Q: What does r2SCAN+rVV10//rev-vdW-DF2 give for the transfer of one chlorine atom from CoCl$_2$* to the surface, leaving CoCl*, on CoSi(100) (Co/Si-terminated, 3.4 preadsorbed N(CH$_3$)$_2$/nm²) (1.17 nm² surface supercell) (remark: this method puts whole depositions too far uphill; the energy of spin polarization is rev-vdW-DF2's; the slab's lower magnetic state isn't used)?
A: The reaction energy at infinite separation of the adsorbed species is -0.57 eV.

Q: What does r2SCAN give for N diffusing interstitially in Ti$_5$Si$_3$ (space group P6$_3$/mcm) (highest saddle point along the three-dimensional migration path, N adjacent to 2 Si and 3 Ti) (remark: rough, from a coarse k-mesh)?
A: The defect relaxation volume is 5.4 Å3.

Task: estimate the r2SCAN result for interstitial H at the (101) twin boundary in monoclinic HfO2 (defect charge +1, 1 atom per 0.82 nm² of GB plane) (remark: not checked against measurements; no finite-size charge correction).
Answer: E$_{seg}$ at the most stable site, relative to a bulk HfO$_2$ interstitial site (negative = bound) -0.15 eV

Q: What does rev-vdW-DF2 give for CH3O adsorbed on Ru(0001) precovered with 9.8 CO per nm² (1.02 nm² cell)?
A: The nearest surface Ru distance from adsorbate O is 2.16 Å, the longest carbon-hydrogen bond length in the adsorbate is 1.10 Å and the internal C-O bond length of the adsorbate is 1.46 Å.